First-principles data

β-Si$_{3}$N$_{4}$, N self-interstitial, spin state with total moment 1 μB for defect charge +2 and 0 μB for defect charge +1 by HSE06 hybrid DFT => configuration-coordinate difference ΔQ between the q = +2 and q = +1 equilibrium geometries 3.19 amu^½ Å, maximum ionic displacement between the +2 and +1 charge states 0.34 Å